Simulation summary

According to r2SCAN meta-GGA, In4GaPSb4 in R3m has a Debye temperature from elastic wave velocities of 212.5 K.
At the DFT (PBEsol) level, La4ZnAg5 in #38 shows a Debye temperature from elastic wave velocities of 178.5 K.
According to r2SCAN meta-GGA, Cd3Mg2STe4 in Cm has a Debye temperature from elastic wave velocities of 183.3 K.
At the r2SCAN meta-GGA level, Nb2GaC in #160 shows a Debye temperature from elastic wave velocities of 526.1 K.
At the r2SCAN meta-GGA level, SrV2O5 in #59 shows a Debye temperature from elastic wave velocities of 459.3 K.
At the r2SCAN meta-GGA level, C4H7I2NSe2 in #9 shows a Debye temperature from elastic wave velocities of 144.6 K.
According to DFT (PBEsol), Ba2AlGeP in #11 (in the Ba2AlSnP lattice) has a Debye temperature from elastic wave velocities of 173.6 K.
According to HSE06 hybrid DFT, Ta2Nb3Ag in Cmmm has a Debye temperature from elastic wave velocities of 276.6 K.
At the HSE06 hybrid DFT level, MgZnLa2Ge2 in #71 (in the MgZnLa2Sn2 lattice) shows a Debye temperature from elastic wave velocities of 265.7 K.
According to optB88-vdW, LaCuAl in #187 has a Debye temperature from elastic wave velocities of 226.1 K.
At the DFT (PBEsol) level, BaIn2 in #191 shows a Debye temperature from elastic wave velocities of 179.7 K.
According to WC, CsIn4I5 in #166 has a Debye temperature from elastic wave velocities of 115.4 K.
At the DFT (PBEsol) level, MgZn5S4Te2 in #146 shows a Debye temperature from elastic wave velocities of 284.2 K.
At the HSE06 hybrid DFT level, Ta2Sn in #139 shows a Debye temperature from elastic wave velocities of 326.0 K.
According to DFT (PBEsol), GeHfO3 in #160 has a Debye temperature from elastic wave velocities of 362.4 K.
According to r2SCAN meta-GGA, Sc2SbS in #59 has a Debye temperature from elastic wave velocities of 396.0 K.
According to DFT (PBEsol), Bi2InS4Cl in C2/m has a Debye temperature from elastic wave velocities of 250.1 K.
At the DFT (PBEsol) level, Hf2Mn in #12 shows a Debye temperature from elastic wave velocities of 221.7 K.
At the r2SCAN meta-GGA level, Hf2TiO in Cc (on the lattice of Hf2ZrO) shows a Debye temperature from elastic wave velocities of 308.6 K.
According to DFT (PBEsol), Bi4As3Se in Pm has a Debye temperature from elastic wave velocities of 146.7 K.
According to PET-OMat-S (machine-learned potential), Co2AuCuN in P4/mmm (remark: not the ground state) has a Debye temperature from elastic wave velocities of 369.2 K.
According to BEEF-vdW, V2CoMg in F-43m has a Debye temperature from elastic wave velocities of 419.9 K.
According to r2SCAN meta-GGA, YGa3N4 in #25 has a Debye temperature from elastic wave velocities of 466.1 K.
According to DFT (PBEsol), Au4Ag2In3 in C2/m has a Debye temperature from elastic wave velocities of 157.0 K.
At the r2SCAN meta-GGA level, InLaAu2Zn2 in #12 shows a Debye temperature from elastic wave velocities of 207.4 K.
At the EAM (force field) level, Pt3Ag5 in P4/mmm shows a Debye temperature from elastic wave velocities of 219.9 K.
According to PET-OMat-S (machine-learned potential), V5W3Pd4 in #44 has a Debye temperature from elastic wave velocities of 296.3 K.
According to HSE06 hybrid DFT, Ni3Cu3Ga2 in #47 has a Debye temperature from elastic wave velocities of 409.9 K.
According to r2SCAN meta-GGA, Sr2AsCl in #166 has a Debye temperature from elastic wave velocities of 236.6 K.
According to PET-OMAD-S (machine-learned potential), In5AlP4Sb2 in Pm has a Debye temperature from elastic wave velocities of 250.1 K.
According to r2SCAN meta-GGA, Ta2Co3NiSi4 in #21 (in the Hf2Co3NiSi4 lattice) has a Debye temperature from elastic wave velocities of 437.3 K.
According to SOGGA, ReO3-type TiF3 has a Debye temperature from elastic wave velocities of 543.5 K.